Task: estimate the SevenNet-l3i5 (machine-learned potential) result for ordered Ba₀.₅Sr₀.₅NbO₃ in P4/mmm.
Answer: volume 14.0 Å³/atom

Q: What does DFT-PBEsol give for ordered In₀.₄Ga₀.₄Al₀.₂N in I4̄m2?
A: The calculated smallest direct gap is 0.833 eV.

Q: What does DFT-PBEsol give for Nb2Mo5 in Fmmm (+2% uniaxial strain along [100])?
A: The longest distance from Mo to its first shell of neighbours is 3.226 Å and the mean transverse strain is -0.519 %.

Task: estimate the PBEsol+D3(BJ) result for perovskite potassium trifluoromagnesate in Pm3̄m.
Answer: calculated smallest direct gap 7.521 eV

Q: What does r2SCANh give for CuAu-ordered InGaSb2 in P-4m2?
A: The calculated band gap is 0.59 eV.
Experimentally, Ga0.5In0.5Sb (alloy, F-43m) has a band gap of 0.34 eV.

Q: What does DFT-r2SCAN give for ordered PbZr₀.₅Ti₀.₅O₃ in I4/m?
A: The lowest optical phonon at the zone centre (negative if imaginary) is -92.80 cm⁻¹.

Task: estimate the DFT (LDA) result for ordered Mg₀.₅Zn₀.₅Se in P3m1.
Answer: hole mass (harmonic mean over directions) 0.308 m_e, shear modulus (Hill average) 20.60 GPa, Young's modulus (Hill average) 55.28 GPa, elastic constant C11 88.26 GPa and elastic constant C12 45.58 GPa

Q: What does DFT-PBEsol give for InSbSeTe₂ in Cm?
A: The formation energy is -0.22 eV/atom.

Q: What does DFT-PBEsol give for FeNi in R3̄m?
A: The formation energy is 0.02 eV/atom.

Q: What does HSE06@PBE give for rubidium aluminate (RbAlO₂) in Fd3̄m?
A: The calculated smallest direct gap is 5.119 eV.

Q: What does PBE+U give for AgVW2O8 in C2/c?
A: The formation energy is -2.02 eV/atom.

Q: What does DFT-PBEsol give for Cd₃Li in Pm3̄m?
A: The volume is 19.3 Å³/atom.

Task: estimate the revPBE result for rock-salt indium mononitride.
Answer: longitudinal speed of sound in a polycrystal 5.790 km/s, transverse speed of sound in a polycrystal 3.350 km/s and elastic Debye temperature 467.8 K
When InN (P63mc) is measured, the Debye temperature is 660 K (calorimetric, fit over narrow temperature range, heat capacity Debye fit).

Q: What does PET-MAD-S 1.6 (machine-learned potential) give for Al₂As₃Ga in I4̄m2?
A: The shear modulus (Hill average) is 39.84 GPa and the Young's modulus (Hill average) is 99.69 GPa.

Q: What does DFT-PBEsol give for bismuth oxyselenide (Bi₂O₂Se) in I4/mmm?
A: The lowest optical phonon at the zone centre (negative if imaginary) is 55.22 cm⁻¹.

Task: estimate the PET-OMAD-S (machine-learned potential) result for CsSr₄ in R3̄m.
Answer: shear modulus (Hill average) 4.69 GPa, Young's modulus (Hill average) 11.91 GPa, elastic constant C11 17.66 GPa, elastic constant C12 5.73 GPa, elastic constant C13 2.50 GPa and elastic constant C33 20.77 GPa